Simulation summary

Crystal; Symmetry; System; Theory; Remark; Result
3C-SiC; -; W(Si) center, uncharged, 2 unpaired e⁻; r²SCAN + T-matrix and Boltzmann transport; "this method missed its lab check; leaves out scattering by the defect's spin or reorientation"; "lattice thermal conductivity at 300 K (1e17 defects/cm³) 501 W/(m K); lattice thermal conductivity at 300 K (1e18 defects/cm³) 476 W/(m K); lattice thermal conductivity at 300 K (1e19 defects/cm³) 378 W/(m K); lattice thermal conductivity at 300 K (1e20 defects/cm³) 179 W/(m K)"
ZnInGaO4; R3m; Mn on In's site, ordered model, charge +1, 3 unpaired electrons, no free-carrier scattering, 1e20 defects/cm³, averaged over directions; HSE06 (partly with r²SCAN force constants) + T-matrix and Boltzmann transport; "the same calculation in r2SCAN missed its lab check on dopants that give free carriers; the defect's scattering is probably a little low; leaves out scattering by the defect's spin or reorientation; the change in the bonds probably reaches beyond the atoms calculated; the real, disordered material conducts heat much less well"; "lattice thermal conductivity at 300 K (free paths limited by boundaries to 20 nm) 5.33 W/(m K); lattice thermal conductivity at 300 K (free paths limited by boundaries to 100 nm) 9.33 W/(m K); lattice thermal conductivity at 300 K (free paths limited by boundaries to 1000 nm) 15.6 W/(m K)"
beta-Ga2O3; -; C(i) center, charge state +4, free-carrier scattering neglected, defect concentration 1×10²⁰ cm⁻³, lattice parameters b < c < a; HSE06 (partly with r²SCAN force constants) + T-matrix and Boltzmann transport; "the same calculation in r2SCAN missed its lab check on dopants that give free carriers; the defect's scattering is probably a little low; rough, as a distortion around the defect is nearly unstable"; "lattice thermal conductivity at 300 K (along a) 6.82 W/(m K); lattice thermal conductivity at 300 K (along b) 9.95 W/(m K); lattice thermal conductivity at 300 K (perpendicular to a and b) 9.13 W/(m K)"
wurtzite ZnO; P6_3mc, #186; Cr(Zn) center, orientation-averaged, defect charge +1, spin moment 3 μB, concentration 1·10²⁰ cm⁻³, neglecting scattering by free electrons and holes; r²SCAN + T-matrix and Boltzmann transport; "this method missed its lab check on dopants that give free carriers; leaves out scattering by the defect's spin or reorientation"; lattice thermal conductivity at 300 K (with only the defect's mass change) 47.4 W/(m K)